## elementary step SiH2Cl2* → SiH2Cl* + Cl* on CoSi(100) (Co/Si termination, CH2CHCH2 precoverage 3.4 nm⁻²), surface cell area 1.17 nm²
rev-vdW-DF2 results
remark: the saddle has no imaginary mode on a rigid slab; the layer rearranges into a higher form than its reference, and a lower one may exist
Si-Cl distance in the transition state (breaking bond): 3.07 Å
net Bader charge on the adsorbate in the transition state: -0.61 e
zero-point correction to the forward barrier: 0.01 eV

## SiCl4* → SiCl3* + Cl* elementary reaction on Si-terminated IrSi ((011) facet, axes b < a < c) with an Si precoverage of 7.6 per nm², surface cell area 1.57 nm²
rev-vdW-DF2 results
remark: the saddle is mainly another motion than the bond's breaking
Si-Cl distance in the transition state (breaking bond): 2.21 Å
magnitude of the transition state's imaginary frequency (rigid slab): 34 cm-1
net Bader charge on the adsorbate in the transition state: -0.46 e
zero-point correction to the forward barrier: -0.03 eV

## reaction SiCl4* → SiCl3* + Cl* on Si-terminated tetragonal MoSi2(112) precovered with 4.0 N(CH3)2 per nm², surface cell area 1.24 nm²
rev-vdW-DF2 results
remark: the barrier may be too low, as DFT didn't follow the whole path
Si-Cl distance in the transition state (breaking bond): 2.73 Å
magnitude of the transition state's imaginary frequency (rigid slab): 82 cm-1
net Bader charge on the adsorbate in the transition state: -0.75 e
zero-point correction to the forward barrier: -0.05 eV

## cleavage of Si2Cl6* into SiCl2SiCl3* and Cl* on NiSi(111) with Ni/Si termination and 1.9 preadsorbed Cp per nm², surface cell area 1.54 nm²
rev-vdW-DF2 results
Si-Cl distance in the transition state (breaking bond): 2.15 Å
magnitude of the transition state's imaginary frequency (rigid slab): 103 cm-1
net Bader charge on the adsorbate in the transition state: -0.38 e
zero-point correction to the forward barrier: -0.02 eV

## the reaction Si2Cl6* → SiCl2SiCl3* + Cl* on Si-terminated NiSi2(111) precovered with 5.2 CH2CHCH2 per nm², 1.15 nm² cell
rev-vdW-DF2 results
remark: the layer has a lower arrangement that the search missed; the surface itself rearranges; the search may have missed a lower arrangement of the layer; the barrier may be too low, as DFT didn't follow the whole path
Si-Cl distance in the transition state (breaking bond): 2.62 Å
magnitude of the transition state's imaginary frequency (rigid slab): 120 cm-1
net Bader charge on the adsorbate in the transition state: -0.69 e
zero-point correction to the forward barrier: -0.04 eV

## SiCl3(ads) → SiCl2(ads) + Cl(ads) on Ni-terminated δ-Ni2Si(100) (axes b < a < c), Si-precovered at 13.4 nm⁻², surface cell area 1.05 nm²
rev-vdW-DF2 results
remark: the barrier may be too high, as the path starts above the reactants' lowest state; the saddle has no imaginary mode on a rigid slab; the surface itself rearranges
Si-Cl distance in the transition state (breaking bond): 2.29 Å
net Bader charge on the adsorbate in the transition state: -0.40 e
zero-point correction to the forward barrier: -0.02 eV